Calculated properties

At the rev-vdW-DF2//r²SCAN+rVV10 level, the etch step (*O)SiF3 + HF(g) → *OH + SiF4(g) (HF breaking the last Si-O back bond; once the site has reacted with 2 HF) on amorphous SiO₂ surface with 4.1 OH nm⁻² (at a site where one Si atom starts bonded to F at 1.56, F at 1.57, F at 1.57, O at 1.60 Å, 1.45 nm² cell) (remark: not checked against measurements; a better way to the gas may need less; one patch of a glass that a learned potential made; one site of one small amorphous model; the surface is metastable, as it has a lower form) shows a ΔE_des of the gaseous product of 0.31 eV.